Relaxed structures from a DFT study of interstitial C near the interface of amorphous Al2O3 on amorphous InGaZnO4

They can include metastable forms and reference structures, such as a clean host or a free molecule. Learned potentials proposed many of the starting structures, and made any amorphous part.

A periodic cell (Al52CGa20In20O158Zn20), relaxed in r2SCAN:
271
Lattice="11 0 0 0 11 0 0 0 25.6374" pbc="T T T"
O 7.582 9.507 0.191
O 0.289 9.935 0.208
Ga 8.293 3.793 0.321
In 2.562 3.954 0.511
O 5.684 7.194 0.627
Zn 7.022 0.291 0.73
Zn 3.581 0.546 0.707
In 9.416 9.109 1.038
Ga 5.679 5.309 1.082
O 8.964 5.368 1.083
In 3.568 7.531 1.088
O 1.388 7.74 1.127
O 5.846 3.246 1.167
In 10.954 6.159 1.183
O 3.826 5.403 1.301
O 9.087 2.688 1.585
Zn 10.986 2.909 1.648
O 3.335 9.825 1.613
O 0.406 0.985 1.726
O 3.101 2.205 1.659
Zn 1.455 9.662 1.839
O 0.955 4.482 2.149
O 5.81 0.307 2.339
O 8.759 10.667 2.377
O 9.636 7.579 2.515
Ga 5.761 2.14 2.57
O 6.38 5.557 2.851
Zn 8.437 5.854 2.954
Ga 10.338 0.322 3.06
O 4.274 7.7 3.093
Ga 2.827 2.026 3.456
Zn 8.84 2.9 3.494
O 0.374 9.753 3.479
In 4.232 9.881 3.529
O 1.009 6.71 3.68
O 7.14 2.128 3.804
O 4.574 2.705 3.902
Zn 4.976 4.716 3.981
Ga 1.31 4.87 3.971
Ga 10.712 8.002 3.967
In 7.339 10.935 4.085
O 2.892 0.381 4.237
O 9.403 4.57 4.212
Zn 2.829 7.12 4.247
O 1.581 3.01 4.32
In 6.013 7.324 4.3
O 10.078 1.491 4.448
O 6.003 9.391 4.461
O 3.189 5.2 4.576
O 7.941 6.885 4.929
O 2.912 8.822 5.13
Zn 1.547 10.179 5.06
O 8.757 10.049 5.373
Ga 5.73 2.452 5.485
O 6.183 4.257 5.531
Zn 0.133 2.956 5.65
O 10.673 8.166 5.775
O 6.565 0.9 5.905
O 0.856 4.919 5.909
In 8.312 4.983 5.922
O 5.078 6.809 6.16
In 9.743 0.537 6.406
In 2.805 4.124 6.431
In 8.639 8.238 6.508
O 4.161 2.412 6.611
Zn 0.293 6.553 6.731
O 0.786 10.756 6.764
In 3.828 8.25 6.933
Zn 2.762 0.927 7.009
O 9.748 2.629 7.018
O 1.537 2.54 7.158
O 9.406 6.326 7.325
O 4.15 10.374 7.285
Zn 5.724 5.376 7.356
In 6.336 10.815 7.621
O 1.709 7.673 7.651
O 7.037 8.82 7.748
O 7.468 4.454 7.79
Ga 0.752 9.28 7.911
O 8.428 0.413 8.077
O 4.039 4.557 8.151
In 8.087 2.551 8.458
O 6.067 1.847 8.634
Ga 4.39 2.653 8.561
In 0.26 3.037 8.744
O 10.105 9.028 8.767
Zn 8.669 5.555 8.962
O 4.191 8.276 9.041
O 3.279 1.139 9.06
Ga 3.833 10.187 9.173
O 6.004 6.04 9.396
O 1.924 9.767 9.355
O 9.471 3.833 9.612
Zn 2.171 7.638 9.629
In 6.334 8.128 9.583
O 10.868 1.244 9.797
O 5.62 10.353 9.888
In 9.346 10.835 9.906
Zn 1.617 0.551 10.07
O 1.64 3.901 10.057
Ga 4.483 5.223 10.07
O 8.32 7.027 10.291
O 4.498 3.356 10.393
Ga 9.967 7.918 10.359
Zn 6.126 1.293 10.536
O 8.069 1.458 10.537
O 0.457 6.907 10.489
O 3.112 6.349 10.716
Ga 2.857 3.027 11.208
Zn 7.168 5.761 11.414
In 9.295 2.772 11.527
O 9.826 9.43 11.456
O 2.251 1.377 11.694
In 1.119 5.293 11.655
O 3.369 9.215 11.734
O 5.29 5.751 11.938
Ga 4.224 7.366 11.894
O 5.921 8.363 11.992
Zn 5.044 10.203 11.984
O 5.162 1.079 12.167
O 8.089 4.34 12.282
O 10.997 3.467 12.364
O 2.72 4.203 12.622
O 10.227 0.821 12.817
Ga 0.984 1.441 12.973
Ga 10.576 9.883 13.119
Ga 2.426 9.031 13.313
Zn 4.355 4.762 13.404
O 3.42 7.345 13.523
O 0.665 8.325 13.486
Ga 5.863 1.771 13.655
O 7.728 1.952 13.699
O 0.272 5.641 13.663
O 8.061 7.266 13.791
Ga 6.479 8.401 13.768
O 1.427 10.712 13.801
O 5.804 3.587 13.921
Al 7.645 3.777 13.885
Al 10.988 3.965 14.142
O 6.314 10.159 14.107
O 0.934 2.466 14.425
O 9.541 9.978 14.628
O 7.178 5.461 14.688
Al 0.547 7.013 14.69
In 9.28 1.094 14.848
O 9.317 3.612 14.83
C 8.072 6.463 14.771
O 3.119 9.246 15.106
O 4.129 5.656 15.348
Al 3.642 7.488 15.338
O 5.724 7.601 15.323
O 5.297 1.371 15.41
O 1.981 6.723 15.639
Al 1.944 10.473 15.578
Al 6.214 10.89 15.702
O 3.071 3.387 15.839
Al 5.77 5.721 15.906
O 10.393 7.392 15.978
Al 1.425 2.498 16.131
O 0.615 4.248 16.053
Al 2.452 5.036 16.055
Al 9.893 9.122 16.122
O 7.837 0.296 16.27
O 2.309 0.988 16.3
Al 4.606 2.73 16.395
O 0.519 9.811 16.417
O 10.554 1.832 16.555
O 8.276 8.477 16.583
Al 9.804 3.499 16.675
Al 8.87 6.734 16.65
O 5.777 4.102 16.755
O 5.538 9.746 16.838
Al 6.572 8.284 16.963
O 8.912 5.018 17.134
O 8.072 2.728 17.308
O 6.782 6.413 17.291
O 3.957 7.64 17.296
Al 7.3 4.236 17.636
Al 7.9 1.081 17.84
O 2.521 5.202 17.831
O 2.792 10.182 17.77
O 4.33 1.957 17.949
Al 4.215 9.281 17.894
O 1.572 2.582 18.061
Al 1.061 9.624 18.114
Al 2.678 1.046 18.169
Al 2.762 6.848 18.351
O 10.34 3.497 18.512
O 1.424 7.947 18.523
Al 10.897 1.77 18.644
O 10.278 9.132 18.614
O 6.48 0.482 18.684
Al 1.189 4.285 18.661
O 9.337 0.789 18.806
O 6.687 8.444 18.764
O 0.917 0.241 18.857
O 0.151 5.734 18.881
O 8.976 6.839 18.875
Al 7.191 6.742 19.13
Al 9.493 5.012 19.16
Al 10.774 7.451 19.203
O 7.482 4.781 19.313
Al 5.134 1.504 19.5
O 4.553 9.333 19.679
Al 9.504 10.286 19.707
Al 6.375 9.943 19.847
O 3.367 0.904 19.918
O 3.486 6.718 19.955
O 6.024 2.807 20.45
O 1.895 4.24 20.355
O 5.967 6.377 20.36
O 0.446 1.942 20.458
O 8.006 10.104 20.524
Al 0.977 0.23 20.747
Al 6.145 4.616 20.827
Al 4.857 7.756 20.782
O 2.051 9.77 20.839
O 5.589 0.353 20.91
O 9.712 4.816 20.909
O 0.066 7.496 20.954
Al 3.752 10.469 20.978
Al 2.95 5.477 21.08
O 10.447 10.414 21.132
Al 1.291 3.013 21.5
O 6.207 8.768 21.498
O 4.379 4.566 21.636
Al 6.617 1.664 21.843
Al 0.027 5.826 21.798
Al 1.644 8.2 21.773
O 3.599 8.267 22.008
O 1.796 6.308 22.127
Al 7.594 9.618 22.179
O 8.283 2.363 22.253
O 7.192 4.869 22.31
Al 8.887 4.229 22.401
O 2.68 2.496 22.529
O 1.027 0.494 22.553
O 0.368 4.003 22.607
O 3.873 10.954 22.773
Al 4.147 3.385 22.941
Al 10.615 10.272 22.912
O 6.994 0.115 23.017
O 9.07 9.095 23.017
O 5.615 2.417 23.126
O 9.768 5.974 23.077
Al 2.488 0.886 23.339
O 0.765 8.867 23.266
O 5.02 6.454 23.528
Al 4.145 7.927 23.638
Al 6.572 5.78 23.716
Al 9.27 7.481 23.789
Al 5.357 10.848 23.768
Al 8.725 1.766 23.887
O 10.01 0.566 24.189
O 9.315 3.579 24.207
O 7.567 7.189 24.192
O 5.358 9.137 24.248
Al 0.101 3.967 24.332
O 4.063 3.493 24.696
O 2.827 8.056 24.759
O 2.171 0.561 24.992
Al 5.719 2.656 25.034
Al 1.048 8.403 25.014
O 6.687 4.627 25.09
O 5.206 0.834 25.237
O 7.509 1.977 25.177
O 0.997 5.187 25.192
O 10.276 7.677 25.227
Al 6.556 8.249 25.213
O 0.601 2.604 25.328
Al 0.462 0.771 25.513

A periodic cell (Al52CGa20In20O158Zn20, charge +1, net moment 1 μB), relaxed in r2SCAN:
271
Lattice="11 0 0 0 11 0 0 0 25.6374" pbc="T T T"
O 7.594 9.488 0.227
O 0.305 9.927 0.248
Ga 8.318 3.768 0.317
In 2.594 3.954 0.51
Zn 6.992 0.265 0.706
Zn 3.579 0.545 0.702
O 5.719 7.183 0.654
Ga 5.713 5.301 1.087
O 8.989 5.347 1.087
In 3.599 7.517 1.095
In 9.435 9.102 1.051
O 5.877 3.239 1.179
In 10.972 6.154 1.178
O 1.415 7.73 1.151
O 3.86 5.389 1.335
O 9.114 2.675 1.599
Zn 0.015 2.91 1.65
O 3.368 9.825 1.625
O 0.443 0.987 1.747
O 3.126 2.207 1.662
Zn 1.49 9.654 1.848
O 0.966 4.487 2.183
O 5.852 0.303 2.37
O 8.806 10.638 2.431
O 9.666 7.566 2.538
Ga 5.81 2.137 2.581
O 6.419 5.559 2.872
Zn 8.47 5.843 2.943
Ga 10.38 0.324 3.075
O 4.317 7.703 3.105
Ga 2.871 2.03 3.454
Zn 8.874 2.903 3.495
O 0.418 9.755 3.496
In 4.291 9.888 3.521
O 1.054 6.729 3.733
O 7.177 2.13 3.831
O 4.617 2.713 3.907
Zn 5.008 4.718 3.977
Ga 1.361 4.885 3.976
Ga 10.747 8.014 3.977
In 7.381 10.931 4.101
O 2.953 0.389 4.236
O 9.412 4.574 4.228
Zn 2.874 7.144 4.264
In 6.053 7.327 4.308
O 1.665 3.026 4.363
O 10.129 1.501 4.468
O 6.047 9.389 4.479
O 3.236 5.222 4.595
O 7.972 6.915 4.972
Zn 1.613 10.19 5.037
O 2.978 8.84 5.151
O 8.791 10.069 5.42
Ga 5.765 2.451 5.486
Zn 0.164 2.965 5.647
O 6.207 4.26 5.558
O 10.715 8.201 5.789
O 6.585 0.895 5.916
O 0.884 4.915 5.907
In 8.332 5.01 5.926
O 5.135 6.824 6.187
In 9.784 0.559 6.425
In 2.827 4.098 6.403
In 8.688 8.262 6.549
O 4.186 2.406 6.613
Zn 0.342 6.563 6.688
O 0.845 10.784 6.735
Zn 2.778 0.924 7.03
O 9.785 2.641 7.035
In 3.894 8.266 6.953
O 1.562 2.541 7.167
O 9.471 6.334 7.31
O 4.184 10.374 7.314
Zn 5.756 5.364 7.361
O 1.765 7.685 7.604
In 6.363 10.845 7.649
O 7.528 4.487 7.806
O 7.069 8.852 7.769
Ga 0.79 9.29 7.843
O 8.455 0.441 8.092
O 4.039 4.574 8.137
In 8.131 2.579 8.474
Ga 4.408 2.663 8.545
O 6.108 1.905 8.613
O 10.126 9.051 8.668
In 0.288 3.005 8.762
Zn 8.796 5.549 8.951
O 3.316 1.14 9.076
O 4.254 8.282 9.091
Ga 3.877 10.189 9.202
O 1.954 9.732 9.324
O 5.997 6.022 9.404
Zn 2.103 7.636 9.576
In 6.392 8.139 9.593
O 10.954 1.165 9.688
O 9.514 3.826 9.66
O 5.658 10.442 9.878
In 9.382 10.873 9.906
O 1.722 3.835 10.035
Ga 4.425 5.232 10.044
Zn 1.672 0.504 10.089
O 8.329 7.069 10.176
Ga 9.985 7.934 10.245
O 0.399 6.816 10.335
O 4.538 3.365 10.366
Zn 6.139 1.374 10.519
O 8.098 1.489 10.542
O 3.048 6.395 10.702
Ga 2.941 2.969 11.232
Zn 7.065 5.642 11.192
O 9.927 9.439 11.369
In 1.126 5.22 11.535
O 2.278 1.339 11.714
In 9.176 2.822 11.662
Ga 4.233 7.476 11.713
O 3.412 9.338 11.728
O 5.94 8.414 11.794
O 5.23 5.793 11.861
Zn 5.147 10.337 12.029
O 5.261 1.246 12.203
O 0.007 3.369 12.338
O 8.118 4.535 12.302
O 2.78 4.207 12.577
O 10.221 0.793 12.8
Ga 0.944 1.505 12.931
O 8.877 7.353 12.94
Ga 10.662 9.894 13.061
O 0.837 8.319 13.311
Ga 2.52 9.217 13.326
Zn 4.37 4.852 13.404
C 7.912 7.672 13.415
O 0.378 5.594 13.476
O 4.047 7.627 13.566
Ga 5.972 2.01 13.672
O 7.85 2.159 13.677
Ga 5.897 8.334 13.778
O 1.395 10.73 13.841
O 5.925 3.825 13.967
Al 7.762 4.096 13.998
O 6.027 10.126 14.045
Al 0.066 3.979 14.132
O 1.015 2.496 14.396
Al 0.615 6.981 14.462
O 9.523 9.893 14.513
In 9.271 1.052 14.835
O 9.408 3.799 14.834
O 7.478 5.634 15.004
O 3.07 9.23 15.132
O 4.159 5.657 15.344
O 5.344 1.46 15.365
O 2.013 6.708 15.45
Al 3.68 7.486 15.42
O 10.206 7.195 15.49
O 5.715 7.574 15.479
Al 6.116 10.884 15.647
Al 1.88 10.418 15.67
O 3.089 3.38 15.858
Al 5.849 5.694 15.895
Al 9.844 8.923 15.943
O 0.67 4.28 16.007
Al 2.467 5.035 16.04
Al 1.429 2.511 16.119
Al 8.667 6.458 16.104
O 7.778 0.262 16.194
O 2.238 0.967 16.308
Al 4.616 2.744 16.434
O 8.253 8.223 16.394
O 0.426 9.636 16.393
O 10.52 1.861 16.456
Al 9.791 3.538 16.678
O 5.772 4.088 16.792
O 5.523 9.733 16.841
Al 6.589 8.236 17
O 8.07 2.763 17.237
O 8.941 5.101 17.201
O 3.862 7.646 17.316
O 6.727 6.357 17.421
Al 7.297 4.283 17.672
O 2.703 10.133 17.71
Al 7.883 1.1 17.773
O 2.473 5.233 17.809
O 4.298 1.9 17.936
Al 4.168 9.285 17.882
O 1.539 2.577 18.053
Al 0.951 9.563 18.129
Al 2.629 1.019 18.164
Al 2.709 6.85 18.41
O 10.322 3.494 18.5
O 1.353 7.918 18.57
O 6.484 0.503 18.665
Al 10.882 1.778 18.682
Al 1.167 4.295 18.671
O 10.21 9.085 18.674
O 0.875 0.212 18.84
O 9.321 0.791 18.752
O 6.789 8.487 18.758
O 0.127 5.724 18.938
Al 7.23 6.764 19.194
Al 9.475 5.012 19.271
Al 10.695 7.423 19.333
O 7.505 4.69 19.375
O 8.96 6.797 19.368
Al 5.115 1.481 19.495
O 4.56 9.306 19.649
Al 9.475 10.306 19.709
Al 6.386 9.951 19.834
O 3.336 0.853 19.902
O 3.473 6.71 19.984
O 1.919 4.227 20.352
O 5.958 6.356 20.359
O 0.463 1.925 20.461
O 5.992 2.772 20.468
O 7.989 10.194 20.557
Al 0.987 0.203 20.745
Al 6.164 4.591 20.816
Al 4.866 7.737 20.78
O 5.56 0.323 20.898
O 2.054 9.74 20.851
O 9.802 4.674 20.988
Al 3.756 10.431 20.983
Al 2.972 5.454 21.108
O 0.118 7.457 21.052
O 10.444 10.41 21.128
Al 1.329 2.992 21.501
O 6.228 8.749 21.473
O 4.403 4.553 21.657
Al 6.611 1.63 21.84
Al 1.67 8.171 21.807
Al 0.083 5.765 21.866
O 3.631 8.274 22.018
O 1.857 6.282 22.19
Al 7.602 9.602 22.177
O 8.274 2.328 22.267
O 7.2 4.848 22.317
Al 8.872 4.178 22.419
O 2.726 2.446 22.508
O 1.03 0.481 22.552
O 0.504 3.994 22.663
O 3.88 10.92 22.786
Al 4.168 3.357 22.941
Al 10.625 10.254 22.907
O 6.99 0.091 23.027
O 9.082 9.076 23.017
O 5.629 2.382 23.145
O 9.802 5.928 23.125
Al 2.496 0.857 23.333
O 0.79 8.872 23.297
O 5.04 6.447 23.57
Al 4.163 7.918 23.649
Al 6.591 5.767 23.718
Al 9.299 7.459 23.787
Al 5.361 10.831 23.777
Al 8.73 1.726 23.891
O 10.024 0.539 24.209
O 9.343 3.537 24.206
O 7.594 7.171 24.2
Al 0.126 3.953 24.35
O 5.38 9.122 24.266
O 4.084 3.479 24.703
O 2.851 8.053 24.782
O 2.177 0.544 24.992
Al 5.738 2.645 25.038
Al 1.069 8.403 25.032
O 6.715 4.612 25.098
O 7.526 1.958 25.193
O 1.019 5.171 25.227
O 10.294 7.673 25.243
Al 6.581 8.228 25.218
O 5.222 0.815 25.258
O 0.62 2.594 25.355
Al 0.473 0.761 25.522

A periodic cell (Al52CGa20In20O158Zn20, charge +2), relaxed in HSE06:
271
Lattice="11 0 0 0 11 0 0 0 25.6374" pbc="T T T"
O 7.586 9.467 0.238
O 0.275 9.914 0.245
Ga 8.324 3.754 0.302
In 2.609 3.957 0.504
O 5.707 7.194 0.647
Zn 6.937 0.235 0.67
Zn 3.555 0.556 0.682
In 9.42 9.083 1.045
Ga 5.707 5.313 1.071
O 9.007 5.33 1.069
In 10.975 6.138 1.141
In 3.596 7.521 1.076
O 1.412 7.718 1.138
O 5.865 3.236 1.181
O 3.857 5.398 1.321
O 9.109 2.685 1.61
Zn 0.019 2.902 1.619
O 3.356 9.841 1.633
O 0.424 0.971 1.735
O 3.096 2.214 1.665
Zn 1.478 9.656 1.82
O 0.948 4.49 2.195
O 5.856 0.305 2.369
O 9.675 7.548 2.521
O 8.818 10.586 2.477
Ga 5.827 2.131 2.576
O 6.406 5.584 2.865
Zn 8.466 5.821 2.905
Ga 10.383 0.312 3.072
O 4.314 7.717 3.088
Ga 2.879 2.027 3.457
Zn 8.876 2.884 3.503
O 0.43 9.748 3.49
In 4.284 9.897 3.505
O 7.176 2.11 3.843
O 1.072 6.725 3.754
O 4.63 2.701 3.902
Ga 10.762 8.004 3.941
Zn 5.013 4.704 3.963
Ga 1.382 4.884 3.973
In 7.378 10.926 4.102
O 2.961 0.391 4.249
O 9.354 4.573 4.239
Zn 2.889 7.142 4.251
In 6.036 7.345 4.285
O 1.687 3.031 4.375
O 10.146 1.481 4.478
O 6.035 9.4 4.452
O 3.248 5.215 4.607
O 7.926 6.938 4.984
Zn 1.614 10.177 5.031
O 2.986 8.836 5.149
Ga 5.774 2.448 5.48
O 8.751 10.094 5.47
O 6.202 4.26 5.552
Zn 0.189 2.961 5.66
O 10.671 8.193 5.744
O 6.601 0.907 5.936
O 0.901 4.919 5.913
In 8.294 5.048 5.908
O 5.136 6.849 6.172
In 9.789 0.552 6.433
In 2.837 4.094 6.401
In 8.674 8.261 6.519
O 4.21 2.421 6.622
Zn 0.332 6.584 6.652
O 0.833 10.77 6.728
In 3.899 8.284 6.933
Zn 2.823 0.944 7.024
O 9.824 2.602 7.056
O 1.588 2.551 7.183
Zn 5.744 5.368 7.347
O 9.455 6.353 7.287
O 4.218 10.382 7.285
O 1.749 7.718 7.598
In 6.407 10.846 7.65
O 7.544 4.477 7.777
O 7.112 8.862 7.795
Ga 0.812 9.326 7.883
O 8.483 0.449 8.118
O 4.044 4.579 8.122
In 8.155 2.584 8.469
O 6.144 1.925 8.637
Ga 4.438 2.673 8.555
O 10.165 9.083 8.714
In 0.299 2.987 8.77
Zn 8.801 5.553 8.927
O 4.275 8.296 9.039
O 3.36 1.133 9.063
Ga 3.918 10.196 9.159
O 2.005 9.747 9.327
O 6.005 6.03 9.389
O 0.02 1.135 9.647
O 9.518 3.818 9.639
Zn 2.107 7.636 9.564
In 6.381 8.135 9.583
O 5.696 10.427 9.832
In 9.438 10.897 9.919
O 1.682 3.866 10.04
Ga 4.436 5.25 10.045
Zn 1.738 0.514 10.111
O 8.339 7.072 10.167
Ga 9.986 7.95 10.267
O 4.501 3.388 10.354
O 0.402 6.84 10.359
Zn 6.2 1.322 10.518
O 8.158 1.489 10.552
O 3.075 6.426 10.679
Ga 2.909 3.021 11.232
Zn 7.067 5.671 11.21
O 9.901 9.456 11.383
In 1.094 5.235 11.553
O 2.284 1.383 11.726
In 9.173 2.843 11.688
Ga 4.237 7.477 11.731
O 5.232 5.793 11.846
O 5.936 8.411 11.775
O 3.415 9.331 11.772
Zn 5.136 10.33 12.078
O 5.325 1.229 12.195
O 10.988 3.399 12.342
O 8.109 4.539 12.302
O 2.775 4.27 12.555
O 10.253 0.791 12.822
Ga 0.979 1.473 12.983
O 8.862 7.367 12.965
Ga 10.649 9.897 13.088
O 0.818 8.329 13.331
Zn 4.374 4.864 13.414
C 7.889 7.671 13.419
Ga 2.5 9.216 13.35
O 0.367 5.611 13.485
O 4.076 7.6 13.58
Ga 5.992 2.012 13.676
O 7.869 2.166 13.675
Ga 5.88 8.325 13.804
O 1.409 10.729 13.864
O 5.932 3.823 13.956
Al 7.765 4.109 14.006
Al 0.062 3.993 14.139
O 6.01 10.114 14.056
O 1.053 2.538 14.383
Al 0.603 6.984 14.486
O 9.518 9.903 14.537
In 9.259 1.051 14.848
O 9.406 3.82 14.835
O 7.471 5.64 15.01
O 3.072 9.21 15.132
O 5.342 1.462 15.355
O 4.163 5.65 15.358
O 2.014 6.698 15.447
Al 3.68 7.471 15.437
O 10.192 7.197 15.507
O 5.712 7.568 15.501
Al 1.903 10.399 15.722
Al 6.105 10.885 15.658
O 3.09 3.382 15.873
Al 5.85 5.691 15.912
O 0.667 4.282 16.013
Al 9.839 8.921 15.961
Al 1.424 2.517 16.119
Al 2.462 5.031 16.053
Al 8.649 6.459 16.128
O 7.762 0.275 16.193
O 2.232 0.973 16.308
O 10.513 1.868 16.415
Al 4.615 2.743 16.438
O 8.245 8.227 16.404
O 0.427 9.622 16.401
Al 9.792 3.538 16.677
O 5.78 4.081 16.794
O 5.517 9.731 16.848
Al 6.584 8.234 17.013
O 8.076 2.761 17.243
O 8.941 5.095 17.208
O 3.852 7.641 17.324
O 6.74 6.352 17.422
Al 7.303 4.277 17.677
O 2.692 10.126 17.679
Al 7.882 1.101 17.777
O 2.46 5.234 17.817
O 4.298 1.893 17.934
Al 4.16 9.28 17.884
O 1.529 2.572 18.053
Al 0.94 9.556 18.138
Al 2.625 1.023 18.161
Al 2.7 6.846 18.42
O 10.325 3.49 18.499
O 1.349 7.917 18.587
O 6.486 0.504 18.669
O 9.329 0.785 18.739
Al 10.886 1.777 18.699
Al 1.159 4.292 18.675
O 10.204 9.079 18.672
O 0.877 0.206 18.842
O 6.768 8.472 18.768
O 0.123 5.72 18.952
Al 7.226 6.751 19.201
Al 9.471 5.012 19.27
Al 10.688 7.418 19.34
O 7.496 4.692 19.378
O 8.956 6.793 19.362
Al 5.112 1.475 19.493
O 4.548 9.308 19.647
Al 9.472 10.304 19.702
Al 6.377 9.947 19.836
O 3.339 0.842 19.888
O 3.476 6.702 19.984
O 1.92 4.221 20.352
O 5.957 6.353 20.372
O 0.468 1.917 20.463
O 5.979 2.773 20.47
O 7.986 10.187 20.545
Al 0.98 0.193 20.746
Al 6.156 4.589 20.825
Al 4.863 7.736 20.776
O 5.558 0.324 20.899
O 2.05 9.737 20.855
O 9.791 4.671 20.987
Al 3.749 10.429 20.976
Al 2.968 5.451 21.109
O 0.105 7.455 21.057
O 10.436 10.405 21.122
Al 1.329 2.989 21.498
O 6.217 8.761 21.467
O 4.395 4.551 21.673
Al 6.604 1.636 21.832
Al 1.661 8.163 21.804
Al 0.075 5.76 21.857
O 3.624 8.265 22.013
O 1.846 6.279 22.18
Al 7.598 9.606 22.166
O 8.262 2.332 22.263
O 7.191 4.842 22.326
Al 8.866 4.179 22.419
O 2.714 2.438 22.515
O 1.013 0.471 22.55
O 0.496 3.988 22.654
O 3.869 10.919 22.777
Al 4.161 3.342 22.94
Al 10.614 10.244 22.899
O 6.997 0.097 23.022
O 9.071 9.07 23.008
O 5.616 2.362 23.147
O 9.799 5.92 23.122
Al 2.479 0.843 23.326
O 0.779 8.864 23.294
O 5.047 6.469 23.59
Al 4.162 7.934 23.643
Al 6.588 5.767 23.72
Al 5.357 10.847 23.749
Al 9.298 7.454 23.774
Al 8.71 1.715 23.878
O 10.005 0.529 24.197
O 9.336 3.528 24.202
O 7.596 7.167 24.198
Al 0.122 3.929 24.336
O 5.381 9.14 24.254
O 4.083 3.472 24.701
O 2.85 8.066 24.782
O 2.153 0.525 24.982
Al 5.735 2.643 25.036
Al 1.06 8.403 25.023
O 6.71 4.619 25.11
O 5.212 0.81 25.25
O 7.518 1.961 25.19
O 1.027 5.127 25.231
O 10.291 7.663 25.235
Al 6.571 8.223 25.196
O 0.598 2.57 25.341
Al 0.447 0.747 25.504
